Computed values

| formula | space group | case | method | atomic volume [Å³ per atom] |
|---|---|---|---|---|
| scandium tantalum carbide (ScTaC₂) | Pmmn | ε_[100] = -2%, uniaxial | GGA-PBEsol | 11.3 |
| intermetallic ZrBi₂ | Pnma | - | GGA-PBEsol | 25.9 |